{"compound": "AgCoF3", "space_group": "No. 12", "method": "r2SCAN+U", "DOS effective mass m_d* of the conduction band [m_e]": 0.59, "effective density of states at the conduction band edge at 300 K [cm^-3]": 1.1e+19, "energy separation to the next conduction band of the same spin [eV]": 1.94, "m_h* [m_e]": 3.5, "hole DOS mass m_dh [m_e]": 6.8, "N_v at 300 K [cm^-3]": 4.5e+20}
{"compound": "Cs3NaIrO4", "space_group": "No. 15", "method": "r2SCAN", "DOS effective mass m_d* of the conduction band [m_e]": 9.0, "effective density of states at the conduction band edge at 300 K [cm^-3]": 6.8e+20, "energy separation to the next conduction band of the same spin [eV]": 0.00, "hole DOS mass m_dh [m_e]": 15, "N_v at 300 K [cm^-3]": 1.4e+21, "valence-band separation E_v1 − E_v2 within the VBM spin channel [eV]": 0.46}
{"compound": "Li2CaOsO6", "space_group": "P21/c", "method": "r2SCAN", "DOS effective mass m_d* of the conduction band [m_e]": 0.71, "effective density of states at the conduction band edge at 300 K [cm^-3]": 1.5e+19, "energy difference between the first and second conduction bands [eV]": 0.23, "m_h* [m_e]": 5.3, "hole DOS mass m_dh [m_e]": 11, "N_v at 300 K [cm^-3]": 9.5e+20}
{"compound": "SrMg2V2O8", "space_group": "No. 110", "method": "r2SCAN", "DOS effective mass m_d* of the conduction band [m_e]": 7.9, "effective density of states at the conduction band edge at 300 K [cm^-3]": 5.6e+20, "energy difference between the first and second conduction bands [eV]": 0.00, "m_h* [m_e]": 9.8, "hole DOS mass m_dh [m_e]": 13, "N_v at 300 K [cm^-3]": 1.2e+21}
{"compound": "K3Na3ScCl8", "space_group": "No. 166", "method": "r2SCAN+rVV10", "DOS effective mass m_d* of the conduction band [m_e]": 7.6, "effective density of states at the conduction band edge at 300 K [cm^-3]": 5.3e+20, "energy separation to the next conduction band of the same spin [eV]": 0.00, "m_h* [m_e]": 29, "hole DOS mass m_dh [m_e]": 10, "N_v at 300 K [cm^-3]": 8.1e+20}
{"compound": "NaLi2CuH4", "space_group": "No. 121", "method": "r2SCAN", "DOS effective mass m_d* of the conduction band [m_e]": 0.84, "effective density of states at the conduction band edge at 300 K [cm^-3]": 1.9e+19, "energy difference between the first and second conduction bands [eV]": 0.21, "m_h* [m_e]": 1.0, "hole DOS mass m_dh [m_e]": 1.0, "N_v at 300 K [cm^-3]": 2.6e+19}
{"compound": "NaSrBiSe3", "space_group": "No. 11", "method": "r2SCAN+rVV10", "DOS effective mass m_d* of the conduction band [m_e]": 0.52, "effective density of states at the conduction band edge at 300 K [cm^-3]": 9.5e+18, "energy difference between the first and second conduction bands [eV]": 0.24, "m_h* [m_e]": 1.6, "hole DOS mass m_dh [m_e]": 2.6, "N_v at 300 K [cm^-3]": 1e+20}
{"compound": "Ba6N3HCl2", "space_group": "P-3m1", "method": "r2SCAN+rVV10", "DOS effective mass m_d* of the conduction band [m_e]": 1.5, "effective density of states at the conduction band edge at 300 K [cm^-3]": 4.8e+19, "energy difference between the first and second conduction bands [eV]": 0.05, "m_h* [m_e]": 2.4, "hole DOS mass m_dh [m_e]": 5.5, "N_v at 300 K [cm^-3]": 3.3e+20}